DFT results

Mg$_{2}$InN in P6$_{3}$/mmc, No. 194; r2SCAN+D3(BJ); ΔE$_{f}$: -0.59 eV atom⁻¹
Cu$_{3}$Al$_{5}$ in Fmm2, No. 42, lattice parameters set to Ag$_{3}$Al$_{5}$ values; HISS; theoretical bandgap energy: 0.00 eV
MoPd$_{3}$ in Pmm2, No. 25; PBEsol; min. optical phonon freq. at Γ (imag. as negative): 84.74 cm^-1
Sb$_{2}$Al$_{3}$P$_{5}$ in I$\bar{4}$m2, No. 119, under 3 GPa; LDA; average volume per atom: 21.8 Å3/atom
In$_{2}$Ga$_{2}$AlP$_{5}$ in I$\bar{4}$m2, No. 119; SCAN+rVV10; harmonic mean of the directional hole effective masses: 0.238 m_e
Hf$_{2}$TiZr$_{6}$Ag$_{3}$ in Cmmm, No. 65, biaxially strained by +3% in the (001) plane, cell otherwise fixed; PBEsol (remark: without LO-TO splitting); highest-frequency Γ mode without LO–TO splitting: 191 cm^-1
Mg5SeTe4 in I-4m2; PBEsol; min. optical phonon freq. at Γ (imag. as negative): 37.23 cm^-1; mean high-frequency relative permittivity: 5.497; n$_{∞}$ (orientational average): 2.345; birefringence (n$_{e}$ − n$_{o}$): 0.004
Sc$_{3}$ZnGa$_{3}$Ge$_{2}$ in P$\bar{6}$2m, No. 189; r2SCAN; a-axis length: 6.832 Å; c-axis length: 3.910 Å; calculated density: 5.828 g/cm³; mean distance to the closest neighbouring atom: 2.638 Å
CsRbO2Cl in Cm; WC; electronic DOS in a window of about ±0.2 eV centered on the Fermi energy: 1.862 states/eV per atom
Na$_{2}$PtI$_{6}$ in R$\bar{3}$, No. 148, under uniaxial strain of +1.5% in the [11$\bar{2}$0] direction; PET-OMat-S+D3(BJ) (machine-learned potential); min. optical phonon freq. at Γ (imag. as negative): 38.91 cm^-1
Lu$_{3}$Ni$_{2}$Au in P4/mmm, No. 123; PBEsol; calculated density: 12.57 g/cm³; mean distance to the closest neighbouring atom: 2.860 Å; a-axis length: 3.315 Å; c-axis length: 10.09 Å; mean bond length between the Lu site and its 14 nearest neighbours: 3.077 Å
Cu$_{2}$Ga$_{2}$Se$_{2}$TeS in C2, No. 5; r2SCAN; average volume per atom: 22.2 Å3/atom
InAl$_{4}$P$_{5}$ in I$\bar{4}$, No. 82; LDA; aggregate shear-wave velocity V$_{S}$: 3.908 km/s; Debye temperature derived from elastic moduli: 470.5 K
YCd$_{2}$SbO$_{6}$ in R3, No. 146; r2SCAN; min. optical phonon freq. at Γ (imag. as negative): 89.42 cm^-1; mean high-frequency relative permittivity: 4.175; n$_{∞}$ (orientational average): 2.043; birefringence (n$_{e}$ − n$_{o}$): -0.054
CuAlS$_{2}$ (copper aluminum disulfide) in P6$_{3}$/mmc, No. 194, under uniaxial strain of +2.4% in the [11$\bar{2}$0] direction; r2SCANh; theoretical E$_{g}$ (direct): 2.630 eV [expt.: unstrained CuAlS2 (I-42d): band gap 3.45 eV]
PdAg in C2/m, No. 12; r2SCAN+D3(BJ); average volume per atom: 15.7 Å3/atom